DFT-PBEsol predicts that O₂Ti (space group P3₂21) (+0.8% (0001) biaxial strain) (remark: doubtful: it includes the strain energy of another functional's geometry) has an energy relative to the unstrained cell of 1.503 meV/atom. DFT (LDA) gives B₄Cr₃Ga (space group Pmmm) (+2.4% (001) biaxial strain) a density of states within about 0.2 eV of the Fermi level of 0.590 states/eV per atom. PBE+D3 gives CGeSn₂ (space group I2₁2₁2₁) (+2.4% (001) biaxial strain) a calculated band gap of 0.00 eV. HSEsol predicts that AsBrCdHg (space group R3m) (-3.6% strain along [0001], no Poisson relaxation) has a calculated band gap of 0.00 eV. r²SCAN+rVV10 predicts that CdSnGe2O7 (space group C2) (-2.4% biaxial strain in the (001) plane) has a hole mass (harmonic mean over directions) of 2.211 m_e, an energy relative to the unstrained cell of 8.666 meV/atom and a mean in-plane stress, positive in tension of -4.241 GPa. PW91+U predicts that O₄SiTi (space group Cmmm) (remark: without LO-TO splitting) has a highest zone-center phonon frequency of 830 cm⁻¹. HSE06@PBE predicts that Cd5ZnSSe5 (space group Pm) has a calculated smallest direct gap of 1.333 eV. Tersoff (force field) gives GeSi (space group P6̄m2) (-1% (101̄0) biaxial strain) a volume of 21.0 Å³ per atom. LAK gives Br₆Cs₂PbV (space group Fm3̄m) a net magnetic moment of 0.30 μB per atom. DFT-PBEsol gives HfPd5 (space group F-43m) a density of states within about 0.2 eV of the Fermi level of 0.713 states/eV per atom. PET-OMAD-S (machine-learned potential) predicts that LaNaO₂ (space group R3̄m) has a lowest optical phonon at the zone centre (negative if imaginary) of -123.7 cm⁻¹. DFT-r2SCAN gives elpasolite Cl₆Cs₂LaLi (applied [001]–[110] shear of +2.25%) (remark: doubtful) a hole mass (harmonic mean over directions) of 1.875 m_e.